1. Ag2 Ge1 Mg1 S4 (I-42m): G0W0@r2SCAN (with r2SCAN's spin-orbit coupling added) theoretical E_g,dir − E_g (G0W0+SOC) 0.00 eV